Hg3Mg4O7 (I4/mmm, #139) by DFT-PBEsol (remark: without LO-TO splitting) => maximum zone-center phonon frequency (no LO-TO splitting) 632 1/cm
Sr2ScTaO6 (P4/mmm), on the lattice of Ba2ScTaO6 by DFT-PBEsol (remark: without LO-TO splitting) => maximum zone-center phonon frequency (no LO-TO splitting) 790 1/cm
AlCo3Ti2 (Cmmm, #65) by PET-OMat-S (machine-learned potential) (remark: without LO-TO splitting) => maximum zone-center phonon frequency (no LO-TO splitting) 334 1/cm
Pb6S3Se2Te (C2/m, #12) by DFT-PBEsol (remark: without LO-TO splitting) => maximum zone-center phonon frequency (no LO-TO splitting) 185 1/cm
CuSi2 (Fm-3m, #225) by DFT-PBEsol (remark: without LO-TO splitting) => maximum zone-center phonon frequency (no LO-TO splitting) 239 1/cm
ordered Mg0.4Cd0.4Hg0.2Se (Imm2, #44) by PBEsol+D3 (remark: without LO-TO splitting) => maximum zone-center phonon frequency (no LO-TO splitting) 309 1/cm
Al2CuPS2 (I-4m2, #119) by DFT-r2SCAN (remark: without LO-TO splitting) => maximum zone-center phonon frequency (no LO-TO splitting) 470 1/cm
YPt3Ge (P4mm) by DFT-PBEsol (remark: without LO-TO splitting) => maximum zone-center phonon frequency (no LO-TO splitting) 302 1/cm
PbCd2S2Te (I-4m2, #119), on the lattice of Cd2HgS2Te by DFT-r2SCAN (remark: without LO-TO splitting) => maximum zone-center phonon frequency (no LO-TO splitting) 275 1/cm
Ta3Ti (Immm, #71), at 8 GPa by DFT-r2SCAN (remark: without LO-TO splitting) => maximum zone-center phonon frequency (no LO-TO splitting) 236 1/cm
Sn3Ge4 (R-3m, #166) by PET-OMAD-S (machine-learned potential) (remark: without LO-TO splitting) => maximum zone-center phonon frequency (no LO-TO splitting) 255 1/cm
SnHf2Se6 (P-3m1, #164) by rVV10 (remark: without LO-TO splitting) => maximum zone-center phonon frequency (no LO-TO splitting) 244 1/cm
CaCu2O4 (Pmna) by DFT-r2SCAN (remark: without LO-TO splitting) => maximum zone-center phonon frequency (no LO-TO splitting) 708 1/cm
SrCdZn2Sn (Imm2) by PET-MAD-S 1.6 (machine-learned potential) (remark: without LO-TO splitting) => maximum zone-center phonon frequency (no LO-TO splitting) 188 1/cm
Hf2PtS5Se (P3m1), +2% uniaxial strain along [1-100] by r2SCAN+D3(BJ) (remark: without LO-TO splitting) => maximum zone-center phonon frequency (no LO-TO splitting) 333 1/cm
InNi2PdSb (P3m1, #156) by DFT-r2SCAN (remark: without LO-TO splitting) => maximum zone-center phonon frequency (no LO-TO splitting) 270 1/cm